Au1 Mg1 Pb1 Y1 [#216], +2% equibiaxial strain in (001) / AM05 (remark: doubtful) / elastic strain energy: 3.007 meV/atom
Ti$_{3}$C$_{2}$Ge MAX phase, +1.6% equibiaxial strain in (0001) / PET-OMAD-S (machine-learned potential) / elastic strain energy: 6.853 meV/atom / average in-plane stress (tensile positive): 5.598 GPa
Bi1 Ge1 Sb1 Te4 [#160], (0001) in-plane biaxial strain of +2%, no out-of-plane cell relaxation / PBEsol / elastic strain energy: 7.366 meV/atom / average in-plane stress (tensile positive): 1.959 GPa
Co6 Ni1 Pd1 [#6], -4.5% equibiaxial strain in (001) / PET-OMat-S (machine-learned potential) / elastic strain energy: 59.21 meV/atom / average in-plane stress (tensile positive): -20.58 GPa